* monoclinic Sc₁₅Ta₁₆SbO₆₄ (C2, #5): DFT-HSE06 computed fundamental gap including spin–orbit effects 3.72 eV
* monoclinic Zr₂₄W₇N₄₈Se (Cm, #8): DFT-HSE06 computed fundamental gap including spin–orbit effects 2.60 eV
* orthorhombic Ga₁₆Mo₇SeO₄₈ (Fmmm, #69): r2SCANh computed fundamental gap including spin–orbit effects 1.88 eV, volumetric mass density 6.00 g/cc, ΔE vs. competing phases 79 meV per atom
* cubic Ca₂₄ZrTi₃O₃₂ (Pm3̄m, #221): r2SCANh computed fundamental gap including spin–orbit effects 4.99 eV, volumetric mass density 3.38 g/cc, ΔE vs. competing phases 14 meV per atom
* triclinic LuBi₇Ti₁₆O₄₄ (P1, #1): r2SCANh computed fundamental gap including spin–orbit effects 3.44 eV, volumetric mass density 6.28 g/cc, ΔE vs. competing phases 15 meV per atom
* BiIn7Si8O28 (C2): r2SCANh computed fundamental gap including spin–orbit effects 4.05 eV, volumetric mass density 5.27 g/cc, ΔE vs. competing phases 9 meV per atom
* trigonal Sr₈Pt₇SnTe₈O₄₈ (P312, #149): r2SCANh computed fundamental gap including spin–orbit effects 3.63 eV, volumetric mass density 6.48 g/cc, ΔE vs. competing phases -2 meV per atom
* tetragonal Mg₂₃Zn₈GeS₃₂ (P4̄2m, #111): r2SCANh computed fundamental gap including spin–orbit effects 2.49 eV, volumetric mass density 2.57 g/cc, ΔE vs. competing phases 57 meV per atom
* cubic Mg₂₆GeSe₂₇ (Fm3̄m, #225): r2SCANh computed fundamental gap including spin–orbit effects 2.87 eV, volumetric mass density 4.26 g/cc, ΔE vs. competing phases 21 meV per atom
* orthorhombic YSc₇Al₂₄N₃₂ (Cmm2, #35): r2SCANh computed fundamental gap including spin–orbit effects 3.94 eV, volumetric mass density 3.40 g/cc, ΔE vs. competing phases 224 meV per atom
* Sr2La2MgTi3O12 (P1): DFT-HSE06 computed fundamental gap including spin–orbit effects 3.65 eV
* monoclinic Sr₁₁SnV₂₄O₇₂ (Pm, #6): DFT-HSE06 computed fundamental gap including spin–orbit effects 2.80 eV
* monoclinic GaAl₃₁Sb₁₆P₁₆ (C2, #5): HSEsol computed fundamental gap including spin–orbit effects 1.61 eV, volumetric mass density 3.61 g/cc, ΔE vs. competing phases 37 meV per atom
* rhombohedral InGa₁₅As₁₂P₄ (R3m, #160): r2SCANh computed fundamental gap including spin–orbit effects 1.61 eV, volumetric mass density 5.09 g/cc, ΔE vs. competing phases 13 meV per atom
* Ca10AlTi8TaSi10O50 (P-1): r2SCAN+U computed fundamental gap including spin–orbit effects 3.44 eV
* triclinic Ag₈Ga₇BSe₈S₈ (P1, #1): r2SCANh computed fundamental gap including spin–orbit effects 1.96 eV, volumetric mass density 5.24 g/cc, ΔE vs. competing phases 23 meV per atom